crystal & space group & case & method & remark & result \\
\hline
ordered Sn$_{0.5}$Ge$_{0.5}$O$_2$ & Cmmm & - & SevenNet-l3i5+D3(BJ) (machine-learned potential) & - & atomic volume 11.0 A^3/atom \\
In$_3$P$_2$As & P-3m1 & - & r2SCAN meta-GGA & - & density of states N(E) averaged over approximately E$_F$ ± 0.4 eV 0.428 states/eV per atom \\
PdSeS & P2$_1$/c & N atom occupying a S lattice site, site fraction 1/8 & r2SCAN+rVV10 & - & lattice parameter a 5.541 Å; unit-cell parameter b 5.642 Å; unit cell dimension c 7.719 Å; avg. dopant–NN distance (3 neighbors) 1.977 Å; ΔV/V (per-atom volumes) -2.238 % \\
ordered Hf$_{0.4}$Zr$_{0.6}$N & Immm & (010) slab, film thickness 9.1 Å & GGA-PBEsol & - & average nearest-neighbor distance ⟨d$_{NN}$⟩ 2.190 Å; slab thickness between the outermost nuclei 7.015 Å; shortest interatomic contact 2.108 Å \\
AlScCl$_6$ & R-3 & - & PET-OMat-S (machine-learned potential) & - & atomic volume 23.3 A^3/atom \\
AlSc$_3$YN$_5$ & Cm & - & GGA-PBEsol & doubtful: the gap is so narrow that the bands may be crossed or inverted & theoretical E$_g$ 0.14 eV \\
Rb2WCl6 & Fm-3m & neutral Cl vacancy, 36-atom cell & GGA-PBE & doubtful & density of states N(E) averaged over approximately E$_F$ ± 0.4 eV 0.860 states/eV per atom \\
zincblende InAs & F-43m & Fe atom occupying an In lattice site, site fraction 1/16 & GGA-PBEsol & doubtful: the moment doesn't fit the electron count, so bands are partly filled on this k-mesh & theoretical gap between the highest occupied and lowest unoccupied levels 0.000 eV \\